According to r2SCAN, Ca2BeAl2Si3 [P3m1] has a net spin moment of 0.00 Bohr magnetons per atom.

At the r2SCAN level, CrV2O4 [I41/amd, no. 141] shows a net spin moment of 1.14 Bohr magnetons per atom.

At the r2SCAN level, AgZn3GaS5 [P1, no. 1] shows a net spin moment of 0.00 Bohr magnetons per atom.

At the r2SCAN level, Cd3WN4 [I-42m] shows a net spin moment of 0.00 Bohr magnetons per atom.